Computed values

Formula; Space group; Theory; Magnetic moment [μB/atom]
BiScSe3; Pnma; r2SCAN+rVV10; 0.00